Calculated properties

rhombohedral ZnPtF6(01-12) deposited on rhombohedral B6O(0001) by r²SCAN+rVV10 => W_sep 1.88 J m-2, shortest interfacial contact distance 1.37 Å, interfacial dipole 2.75 eV
W(110)–Mo-terminated Mo2B(001) (CuAl2 structure) interface by r²SCAN+rVV10 => W_sep 6.05 J m-2, work of adhesion (lesser of the work of separation and twice the metal surface energy) 6.05 J m-2, Young contact angle θY 57 degrees, film–substrate separation 2.27 Å
trigonal TiS2(0001) deposited on cubic Na2Te(111) by r²SCAN+rVV10 => W_sep 0.39 J m-2, shortest interfacial contact distance 2.75 Å, interfacial dipole 1.78 eV
Ia-3 Dy2O3(110) on P4/nmm Ba2OTe(001) by r²SCAN+rVV10 => W_sep 0.88 J m-2, shortest interfacial contact distance 2.62 Å, interfacial dipole -0.45 eV